compound, space group, system, method, remark, surface energy σ [J m⁻²]
Pt7Cu4(010) slab, P-1, 13.8 Å film, GGA-PBEsol, -, 2.18
LiCeSn2(001) slab, Cmcm, 9.0 Å film, PET-OMat-S (machine-learned potential), -, 0.41
CsMo3S3, P63/m, "(0001) surface, 8.8 Å film", r²SCAN+rVV10, -, 1.11
V3B3C(001) slab, Cmcm, 4.4 Å film, PET-OMat-S (machine-learned potential), -, 3.41
BaSiF6(11-20) slab, R-3m, 7.2 Å film, HSE, -, 0.25
Mn2GeO4(010) slab, Pbam, 13.9 Å film, SevenNet-l3i5 (machine-learned potential), not the ground state, 0.98
Y4ZnGa3(010) slab, Imm2, 8.6 Å film, MACE-MPA-0 (machine-learned potential), -, 1.19
MgSnFeF6(100) slab, C2, 10.5 Å film, r²SCAN, -, 0.40
Zr4NiCu(100) slab, I422, 6.5 Å film, GGA-PBEsol, -, 1.99
BeZnSn2As4(100) slab, I-4, 14.3 Å film, HSE, -, 0.82
Ca3Mg4La(110) slab, P4/mmm, 11.1 Å film, r²SCAN+SOC, doubtful: it includes the strain energy of another functional's geometry, 0.67
Ba2AuO2I(11-20) slab, R-3m, 4.3 Å film, revTPSS, doubtful: it includes the strain energy of another functional's geometry, 0.36